## NbCoAl5 in P4/mmm, neutral Nb-on-Co antisite, 28-atom cell
hybrid DFT (HSE06) results
density of states within about 0.4 eV of the Fermi energy: 0.387 states/eV per atom

## La2SnI2 in P-3m1, two-dimensional structure, number of layers: 3
rVV10 results
E_vac − E_CBM: 4.38 eV

## ZrTiAs2Te2 in Imm2, neutral Zr-on-Ti antisite defect, periodic cell with 30 atoms
DFT (r2SCAN) results
density of states within about 0.4 eV of the Fermi energy: 0.203 states/eV per atom

## NaCl-type indium monoarsenide, In-site Ta, 1 out of 16
DFT (r2SCAN) results
remark: doubtful
energy of substitution: -0.15 eV

## (001) Hf2Mo2C3 surface in C2/m, 15.6-Å-thick slab
r2SCAN+rVV10 results
density of states within about 0.2 eV of the Fermi energy: 0.449 states/eV per atom

## NbTe2 in Cm
rVV10 results
density of states within about 0.4 eV of the Fermi energy: 0.821 states/eV per atom

## CaTiNbIr2 in I-4m2, Ca-site Hf, 1 out of 5
hybrid DFT (HSE06) results
density of states within about 0.4 eV of the Fermi energy: 0.481 states/eV per atom

## ScCoBN in P4/nmm, (100) surface, 4.9 Å film
DFT (LDA) results
remark: doubtful: it includes the strain energy of another functional's geometry
surface energy: 2.88 J m-2

## Co5Pt6Cu, thin film exposing the (010) face, thickness ≈ 11 Å, indexed as {110} in the underlying tetragonal cell, Ni substituted for the outermost Co
DFT (PBEsol) results
total magnetic moment per atom: 0.76 μB per atom

## Sc2Ti2Sn2O in I4/mmm, (100) surface, 8.2 Å film
hybrid DFT (HSE06) results
density of states within about 0.2 eV of the Fermi energy: 0.741 states/eV per atom

## Pd3AuSb8 in R-3
DFT (r2SCAN) results
enthalpy of formation: -0.28 eV per atom

## (100) InTeS surface in Cmcm, 7.8-Å-thick slab
hybrid DFT (HSE06) results
remark: doubtful: it includes the strain energy of another functional's geometry
surface energy: 0.58 J m-2

## Mg5Sc3 in Cmmm
v2-sregTM results
density of states within about 0.4 eV of the Fermi energy: 0.850 states/eV per atom

## PdNi2Ge2 in P1, Pd-site Au (12-fold site), 1 out of 6
MS-PBEl results
density of states within about 0.4 eV of the Fermi energy: 0.421 states/eV per atom

## (001) La2PtPd2 surface in Immm, 8.0-Å-thick slab
DFT (r2SCAN) results
electron work function: 2.17 eV

## (11-20) SrIn5 surface in P6/mmm, 10.3-Å-thick slab
hybrid DFT (HSE06) results
remark: doubtful
density of states within about 0.2 eV of the Fermi energy: 0.396 states/eV per atom